First-principles data

Q: What does r²SCAN+U and PBEsol+U give for TiCr2Sr3O9 (space group C2, monoclinic) (remark: signs depend on the cell's orientation)?
A: The piezo constant e14 is 0.06 C/m², the piezo constant e16 is 0.05 C/m², the piezo constant e21 is 0.15 C/m², the piezo constant e22 is -0.17 C/m², the piezo constant e23 is 0.19 C/m² and the piezo constant e25 is 0.27 C/m².

Q: What does r²SCAN+rVV10 and r²SCAN give for Mg5Te4Se (space group P3m1, trigonal) (remark: signs depend on the cell's orientation)?
A: The piezo constant e15 is 0.11 C/m², the piezo constant e22 is -0.04 C/m², the piezo constant e31 is 0.13 C/m² and the piezo constant e33 is -0.34 C/m².

Q: What does r²SCAN and HSE06 give for GaMnGd3S7 (space group P63, hexagonal) (remark: signs depend on the cell's orientation)?
A: The piezo constant e14 is 0.01 C/m², the piezo constant e15 is 0.05 C/m², the piezo constant e31 is -0.02 C/m² and the piezo constant e33 is -1.26 C/m².

Task: estimate the r²SCAN+U and HSE06 result for ZrV2O6 (space group Cm) (remark: signs depend on the cell's orientation).
Answer: piezo constant e11 -0.27 C/m², piezo constant e12 0.42 C/m², piezo constant e13 0.19 C/m², piezo constant e15 0.78 C/m², piezo constant e24 1.15 C/m² and piezo constant e26 0.48 C/m²

Task: estimate the r²SCAN+U and HSE06 result for SnMn2NiO6 (space group P1, triclinic) (remark: signs depend on the cell's orientation).
Answer: piezo constant e11 -0.03 C/m², piezo constant e12 -0.13 C/m², piezo constant e13 0.02 C/m², piezo constant e14 0.17 C/m², piezo constant e15 -0.01 C/m² and piezo constant e16 -0.15 C/m²

Task: estimate the r2SCAN result for Zn2CdO3 (space group Cc, monoclinic) (remark: signs depend on the cell's orientation).
Answer: piezo constant e31 -0.50 C/m², piezo constant e32 -0.55 C/m², piezo constant e33 1.11 C/m² and piezo constant e35 0.04 C/m²

Task: estimate the r2SCAN result for GeNb2O6 (space group Cc) (remark: signs depend on the cell's orientation).
Answer: piezo constant e31 0.61 C/m², piezo constant e32 0.32 C/m², piezo constant e33 0.33 C/m² and piezo constant e35 0.33 C/m²

Task: estimate the r2SCAN result for AlMgLiH6 (space group P321, trigonal) (remark: signs depend on the cell's orientation).
Answer: piezo constant e11 -0.02 C/m² and piezo constant e14 -0.10 C/m²

Task: estimate the r²SCAN+rVV10 and r²SCAN result for TaK7As4 (space group Pmn21, orthorhombic) (remark: signs depend on the cell's orientation).
Answer: piezo constant e15 -0.06 C/m², piezo constant e24 0.09 C/m², piezo constant e31 -0.03 C/m², piezo constant e32 0.14 C/m² and piezo constant e33 -0.30 C/m²

Task: estimate the r2SCAN result for Zr2ON2 (space group P1, triclinic) (remark: signs depend on the cell's orientation).
Answer: piezo constant e31 -0.10 C/m², piezo constant e32 0.05 C/m², piezo constant e33 -0.05 C/m², piezo constant e34 0.09 C/m², piezo constant e35 0.07 C/m² and piezo constant e36 0.02 C/m²

Task: estimate the r²SCAN+U and HSE06 result for V3Sr2O9 (space group Cc, monoclinic) (remark: signs depend on the cell's orientation).
Answer: piezo constant e31 -0.16 C/m², piezo constant e32 -0.16 C/m², piezo constant e33 -0.44 C/m² and piezo constant e35 -0.26 C/m²

Task: estimate the r2SCAN result for ZnCu2SiTe2S2 (space group C2, monoclinic) (remark: signs depend on the cell's orientation).
Answer: piezo constant e14 0.06 C/m², piezo constant e16 0.02 C/m², piezo constant e21 0.06 C/m², piezo constant e22 0.07 C/m², piezo constant e23 0.05 C/m² and piezo constant e25 0.04 C/m²

Q: What does r²SCAN+rVV10 and r²SCAN give for Ga4SnSb2Te (space group I-42m) (remark: signs depend on the cell's orientation)?
A: The piezo constant e14 is 0.30 C/m² and the piezo constant e36 is 0.29 C/m².

Task: estimate the r2SCAN result for PZT 75/25 (space group Cm, monoclinic) (remark: signs depend on the cell's orientation).
Answer: piezo constant e11 3.76 C/m², piezo constant e12 1.94 C/m², piezo constant e13 -1.77 C/m², piezo constant e15 0.44 C/m², piezo constant e24 -2.20 C/m² and piezo constant e26 4.30 C/m²

Task: estimate the r²SCAN+rVV10 and r²SCAN result for AgGaSnS4 (space group I-4) (remark: signs depend on the cell's orientation).
Answer: piezo constant e14 -0.26 C/m², piezo constant e15 -0.03 C/m², piezo constant e31 0.05 C/m² and piezo constant e36 -0.27 C/m²

Task: estimate the r2SCAN result for Al2GaAs3 (space group Cc, monoclinic) (remark: signs depend on the cell's orientation).
Answer: piezo constant e31 -0.07 C/m², piezo constant e32 -0.07 C/m², piezo constant e33 0.14 C/m² and piezo constant e35 0.00 C/m²

Task: estimate the r²SCAN+U and HSE06 result for vanadium dioxide (space group P1, triclinic) (remark: signs depend on the cell's orientation).
Answer: piezo constant e11 -0.99 C/m², piezo constant e12 -1.57 C/m², piezo constant e13 -0.30 C/m², piezo constant e14 0.76 C/m², piezo constant e15 0.27 C/m² and piezo constant e16 0.04 C/m²

Q: What does r²SCAN+U and HSE06 give for Fe4DyBaO7 (space group P1, triclinic) (remark: signs depend on the cell's orientation)?
A: The piezo constant e31 is 0.31 C/m², the piezo constant e32 is -0.76 C/m², the piezo constant e33 is -0.16 C/m², the piezo constant e34 is 0.09 C/m², the piezo constant e35 is 0.10 C/m² and the piezo constant e36 is -0.25 C/m².

Q: What does r2SCAN give for Mg2ZnS3 (space group Cc) (remark: signs depend on the cell's orientation)?
A: The piezo constant e31 is 0.15 C/m², the piezo constant e32 is 0.16 C/m², the piezo constant e33 is -0.30 C/m² and the piezo constant e35 is -0.01 C/m².

Q: What does r2SCAN give for Al10Si2O19 (space group Pm, monoclinic) (remark: signs depend on the cell's orientation)?
A: The piezo constant e11 is 0.01 C/m², the piezo constant e12 is -0.02 C/m², the piezo constant e13 is 0.03 C/m², the piezo constant e15 is -0.02 C/m², the piezo constant e24 is 0.21 C/m² and the piezo constant e26 is -0.06 C/m².

Task: estimate the r²SCAN+rVV10 and r²SCAN result for ZnCdMg2Se4 (space group I-42m, tetragonal) (remark: signs depend on the cell's orientation).
Answer: piezo constant e14 -0.19 C/m² and piezo constant e36 -0.21 C/m²

Task: estimate the r2SCAN result for TmAl3(BO3)4 (space group R32) (remark: signs depend on the cell's orientation).
Answer: piezo constant e11 -0.90 C/m² and piezo constant e14 0.32 C/m²

Task: estimate the r²SCAN+rVV10 and r²SCAN result for Au2Se3O10 (space group Cmc21, orthorhombic) (remark: signs depend on the cell's orientation).
Answer: piezo constant e15 0.22 C/m², piezo constant e24 0.22 C/m², piezo constant e31 0.12 C/m², piezo constant e32 0.08 C/m² and piezo constant e33 0.35 C/m²

Q: What does r²SCAN and PBEsol+U give for FeCu2SiSe4 (space group I-42m, tetragonal) (remark: signs depend on the cell's orientation)?
A: The piezo constant e14 is 0.10 C/m² and the piezo constant e36 is -0.08 C/m².